DFT results

Calculations on N_O with added H near the a-SiO2/a-InGaZnO4 interface (6.3 Å into the amorphous InGaZnO4 from interface 2) with TASK (remark: one site in one model; the passivant doesn't stay bonded at the defect; includes a wider rearrangement of the stack; an unsure charge correction; the same calculation in HSE06 missed its lab check) yield a defect level (+6/+2) above EV of a-InGaZnO4 of 1.05 eV.